Simulation summary

[ωB97X-D3(BJ)] product adduct in the gas-phase ligand-exchange reaction of BCl3 with AlI3 to give BCl2I and AlClI2, 2S+1 = 1: ΔS(298 K, 1 bar) relative to separated reactants = -144.1 J/(mol K), net Hirshfeld charge on the first reactant moiety = -0.10 e
[ωB97X-D3(BJ)] the reactant complex of the gas-phase abstraction Ni(tmeda)Cl2 + OH → Ni(CH3N(CH3)CH2CHN(CH3)CH3)Cl2 + H2O, doublet; tmeda: tetramethylethylenediamine (remark: spin-contaminated): ΔS(298 K, 1 bar) relative to separated reactants = -176.2 J/(mol K), internuclear distance R(Ni–O) of the additional bond between the two reactant fragments = 1.81 Å, Mayer bond order of the additional Ni–O bond between the two reactants = 0.91, net Hirshfeld charge on the first reactant moiety = 0.22 e, net spin population (α − β) on the first reactant moiety = 1.04
[ωB97X-D3(BJ)] reactant complex of the gas-phase reaction HfCpCl3 + Si(OH)(OSiH3)3 → Hf(OSi(OSiH3)3)Cl3 + CpH, singlet; second reactant: a molecular model of a lone silanol; surface modeled: silica: ΔS(298 K, 1 bar) relative to separated reactants = -229.0 J/(mol K), net Hirshfeld charge on the first reactant moiety = -0.06 e
[ωB97X-D3(BJ)] the product complex of the gas-phase ligand exchange NbCl5 + Al(N(CH3)2)3 → Nb(N(CH3)2)Cl4 + Al(N(CH3)2)2Cl, singlet: ΔS(298 K, 1 bar) relative to separated reactants = -176.0 J/(mol K), internuclear distance R(Cl–Al) of the additional bond between the two reactant fragments = 2.26 Å, Mayer bond order of the additional Cl–Al bond between the two reactants = 0.65, net Hirshfeld charge on the first reactant moiety = -0.02 e
[ωB97X-D3(BJ)] an intermediate of the gas-phase ligand exchange RuCp2 + AlH3 → RuHCp + AlH2Cp, singlet, with both the old and the new bonds: ΔS(298 K, 1 bar) relative to separated reactants = -134.1 J/(mol K), internuclear distance R(Ru–Al) of the additional bond between the two reactant fragments = 2.38 Å, Mayer bond order of the additional Ru–Al bond between the two reactants = 0.59, internuclear distance R(Ru–H) of the additional bond between the two reactant fragments = 1.69 Å, Mayer bond order of the additional Ru–H bond between the two reactants = 0.46, net Hirshfeld charge on the first reactant moiety = 0.00 e
[ωB97X-D3(BJ)] product complex of the gas-phase reaction RuCp2 + SiH(NH2)3 → RuHCp + Si(NH2)3(cyclo[CHCHCHCHCH]), singlet; second reactant: a molecular model of a hydride on nitride; surface modeled: silicon nitride: ΔS(298 K, 1 bar) relative to separated reactants = -176.2 J/(mol K), net Hirshfeld charge on the first reactant moiety = 0.01 e
[ωB97X-D3(BJ)] product adduct in the gas-phase ligand-exchange reaction of MoF5 with SiH2Cl2 to give MoClF4 and SiH2ClF, in the doublet electronic state: ΔS(298 K, 1 bar) relative to separated reactants = -165.3 J/(mol K), net Hirshfeld charge on the first reactant moiety = -0.03 e, net spin population (α − β) on the first reactant moiety = 0.93
[ωB97X-D3(BJ)] the reactant complex of the gas-phase reaction Al(CH3)3 + Si(OH)2(OSiH3)2 → Al(OSi(OH)(OSiH3)2)(CH3)2 + CH4, singlet; second reactant: a molecular model of a geminal silanol; surface modeled: silica: ΔS(298 K, 1 bar) relative to separated reactants = -194.4 J/(mol K), net Hirshfeld charge on the first reactant moiety = -0.23 e
[ωB97X-D3(BJ)] complexed product pair [Si(OCH3)2(CH2CH2CH3)(OSiH2OSiH2OH)···CH3OH] from the reaction of Si(OCH3)3(CH2CH2CH3) with HOSiH2OSiH2OH in the gas phase, singlet; second reactant: a molecular model of a pair of neighbouring silanols; surface modeled: silica: ΔS(298 K, 1 bar) relative to separated reactants = -195.8 J/(mol K), net Hirshfeld charge on the first reactant moiety = 0.15 e
[ωB97X-D3(BJ)] the reactant complex of the gas-phase ligand exchange RhF6 + SiH2Cl2 → RhHF5 + SiHCl2F, quartet: ΔS(298 K, 1 bar) relative to separated reactants = -124.9 J/(mol K), internuclear distance R(F–Cl) of the additional bond between the two reactant fragments = 2.16 Å, Mayer bond order of the additional F–Cl bond between the two reactants = 0.40, net Hirshfeld charge on the first reactant moiety = -0.44 e, net spin population (α − β) on the first reactant moiety = 2.37
[ωB97X-D3(BJ)] reactant complex (RC) for the abstraction RhCl(CO)2(g) + CH3(g) → Rh(CO)2(g) + CH3Cl(g), in the doublet electronic state: ΔS(298 K, 1 bar) relative to separated reactants = -139.0 J/(mol K), internuclear distance R(Rh–C) of the additional bond between the two reactant fragments = 2.06 Å, Mayer bond order of the additional Rh–C bond between the two reactants = 1.04, net Hirshfeld charge on the first reactant moiety = 0.14 e, net spin population (α − β) on the first reactant moiety = 0.93
[ωB97X-D3(BJ)] reactant complex (RC) of the oxidative addition Ru(CH2CHCHCH2)(CO)2(g) + SiH2Cl2(g) → RuH(CH2CHCHCH2)(SiHCl2)(CO)2(g), 2S+1 = 1: ΔS(298 K, 1 bar) relative to separated reactants = -173.3 J/(mol K), internuclear distance R(Ru–Cl) of the additional bond between the two reactant fragments = 2.55 Å, Mayer bond order of the additional Ru–Cl bond between the two reactants = 0.35, net Hirshfeld charge on the first reactant moiety = -0.08 e
[ωB97X-D3(BJ)] the product complex of the gas-phase abstraction TiBr4 + SiH3 → TiBr3 + SiH3Br, doublet: ΔS(298 K, 1 bar) relative to separated reactants = -122.0 J/(mol K), net Hirshfeld charge on the first reactant moiety = -0.20 e, net spin population (α − β) on the first reactant moiety = 0.99
[ωB97X-D3(BJ)] an intermediate of the gas-phase ligand exchange ZrCl4 + AlH3 → ZrHCl3 + AlH2Cl, singlet, with both the old and the new bonds: ΔS(298 K, 1 bar) relative to separated reactants = -142.8 J/(mol K), internuclear distance R(Zr–Al) of the additional bond between the two reactant fragments = 2.74 Å, Mayer bond order of the additional Zr–Al bond between the two reactants = 0.40, internuclear distance R(Zr–H) of the additional bond between the two reactant fragments = 2.11 Å, Mayer bond order of the additional Zr–H bond between the two reactants = 0.34, net Hirshfeld charge on the first reactant moiety = -0.10 e
[ωB97X-D3(BJ)] initial complex formed between AlF3 and HCl in the gas phase before protolytic cleavage to AlClF2 and HF, 2S+1 = 1: ΔS(298 K, 1 bar) relative to separated reactants = -109.2 J/(mol K), net Hirshfeld charge on the first reactant moiety = -0.30 e
[ωB97X-D3(BJ)] reactant complex of the gas-phase abstraction Ir(EtCp)(cod) + OH → Ir(cyclo[C(CHCH3)CHCHCHCH])(cod) + H2O, doublet; cod: 1,5-cyclooctadiene: ΔS(298 K, 1 bar) relative to separated reactants = -146.7 J/(mol K), internuclear distance R(Ir–O) of the additional bond between the two reactant fragments = 1.96 Å, Mayer bond order of the additional Ir–O bond between the two reactants = 0.91, net Hirshfeld charge on the first reactant moiety = 0.26 e, net spin population (α − β) on the first reactant moiety = 0.90
[ωB97X-D3(BJ)] intermediate complex in the ligand exchange WOF4 + AlCl3 → WOClF3 + AlCl2F in the gas phase, singlet, both breaking and forming bonds present: ΔS(298 K, 1 bar) relative to separated reactants = -165.5 J/(mol K), net Hirshfeld charge on the first reactant moiety = 0.00 e
[ωB97X-D3(BJ)] intermediate complex in the ligand exchange NbF5 + AlI3 → NbF4I + AlFI2 in the gas phase, singlet, both breaking and forming bonds present: ΔS(298 K, 1 bar) relative to separated reactants = -167.0 J/(mol K), net Hirshfeld charge on the first reactant moiety = 0.00 e
[ωB97X-D3(BJ)] pre-reaction complex of the gas-phase reaction MoO2Br2 + SiH3OH → MoO2(OSiH3)Br + HBr, singlet; second reactant: a molecular model of a lone silanol, in its smallest model; surface modeled: silica: ΔS(298 K, 1 bar) relative to separated reactants = -157.1 J/(mol K), net Hirshfeld charge on the first reactant moiety = -0.09 e
[ωB97X-D3(BJ)] complexed product pair [MoF5···SiF(NH2)3] from the reaction of MoF6 with Si(NH2)3 in the gas phase, doublet; second reactant: a molecular model of a K centre, which is a threefold Si with an unpaired electron; surface modeled: silicon nitride: ΔS(298 K, 1 bar) relative to separated reactants = -159.6 J/(mol K), internuclear distance R(Mo–N) of the additional bond between the two reactant fragments = 2.24 Å, Mayer bond order of the additional Mo–N bond between the two reactants = 0.53, net Hirshfeld charge on the first reactant moiety = -0.43 e, net spin population (α − β) on the first reactant moiety = 0.98
[ωB97X-D3(BJ)] intermediate of the gas-phase ligand exchange Ru(EtCp)(dmpd) + AlH3 → RuH(dmpd) + AlH2(EtCp), singlet, with both the old and the new bonds; dmpd: 2,4-dimethylpentadienyl: ΔS(298 K, 1 bar) relative to separated reactants = -159.5 J/(mol K), internuclear distance R(Ru–Al) of the additional bond between the two reactant fragments = 2.39 Å, Mayer bond order of the additional Ru–Al bond between the two reactants = 0.60, internuclear distance R(Ru–H) of the additional bond between the two reactant fragments = 1.72 Å, Mayer bond order of the additional Ru–H bond between the two reactants = 0.42, net Hirshfeld charge on the first reactant moiety = -0.01 e
[ωB97X-D3(BJ)] reactant complex of the gas-phase reaction Hf(MeCp)2(CH3)2 + HOSiH2OSiH2OH → Hf(OSiH2OSiH2OH)(MeCp)2(CH3) + CH4, singlet; second reactant: a molecular model of a pair of neighbouring silanols; surface modeled: silica: ΔS(298 K, 1 bar) relative to separated reactants = -176.3 J/(mol K), net Hirshfeld charge on the first reactant moiety = 0.09 e
[ωB97X-D3(BJ)] initial complex formed between TiI4 and N2H4 in the gas phase before protolytic cleavage to Ti(NH2NH)I3 and HI, 2S+1 = 1: ΔS(298 K, 1 bar) relative to separated reactants = -167.1 J/(mol K), net Hirshfeld charge on the first reactant moiety = -0.41 e
[ωB97X-D3(BJ)] reactant complex of the gas-phase abstraction Nb((CH3)3CN)(N(CH3)2)3 + H → Nb((CH3)3CN)(CH3NCH2)(N(CH3)2)2 + H2, in the doublet electronic state: ΔS(298 K, 1 bar) relative to separated reactants = -91.8 J/(mol K), internuclear distance R(Nb–H) of the additional bond between the two reactant fragments = 1.87 Å, Mayer bond order of the additional Nb–H bond between the two reactants = 0.76, internuclear distance R(N–H) of the additional bond between the two reactant fragments = 2.05 Å, Mayer bond order of the additional N–H bond between the two reactants = 0.13, net Hirshfeld charge on the first reactant moiety = 0.14 e